Calculated properties

According to r2SCAN+rVV10//rev-vdW-DF2, the reaction N2H4* → 2 NH2* on Ru(0001) precovered with 1.9 (EtCp) per nm² (A = 1.59 nm²) (remark: the same calculation in rev-vdW-DF2 missed its lab check on clean surfaces' barriers; the clean surface's cell may differ in width) has a ΔΔE_TS (covered − clean, each vs. gas phase) of 0.57 eV.
According to r2SCAN+rVV10//rev-vdW-DF2, HCOOH* + F* → HCOO* + HF* over Mo(110) at an F precoverage of 10.7 per nm² (A = 1.12 nm²) (remark: the same calculation in rev-vdW-DF2 missed its lab check on clean surfaces' barriers; the layer has a lower arrangement that the search missed; the layer rearranges into a higher form than its reference, and a lower one may exist) has a ΔΔE_TS (covered − clean, each vs. gas phase) of 0.56 eV.